DFT results

| formula | functional | active dopant concentration at zero depth [10¹⁹ cm⁻³] |
|---|---|---|
| P-doped Si (20 nm, 1×10²¹ cm⁻³) on B-doped Si (1×10¹⁷ cm⁻³) annealed for 0.0036 s at 1250 °C | r²SCAN solubility by mass action in a pair-diffusion simulation | 33.8 |